Calculated properties

As5 Ga4 In1 (I-4) / PBE / reciprocal of the direction-averaged inverse hole effective mass: 0.057 m0
La1 Lu1 Mg1 O4 (I4mm) / mBJ (remark: doubtful) / reciprocal of the direction-averaged inverse hole effective mass: 2.474 m0
HfZrS4 (I41/a) / PBE / reciprocal of the direction-averaged inverse hole effective mass: 0.509 m0
Mo1 S5 Se1 W2 (Cm), +1% uniaxial strain parallel to [010] / PBE / reciprocal of the direction-averaged inverse hole effective mass: 0.651 m0
Hf1 O8 Zr3 (P1) / PBE (remark: doubtful) / reciprocal of the direction-averaged inverse hole effective mass: 2.507 m0
B1 C2 P1 (P2221) / PW91 / reciprocal of the direction-averaged inverse hole effective mass: 0.305 m0
Ge1 S1, nanosheet, uniaxial strain εyy = +0.8%, y in-plane and ⊥ shortest lattice vector / LDA / reciprocal of the direction-averaged inverse hole effective mass: 0.197 m0
F6 Rb2 Si1 (Fm-3m), same cell size and shape as K2SiF6 / PBEsol+D3 (remark: doubtful) / reciprocal of the direction-averaged inverse hole effective mass: 5.774 m0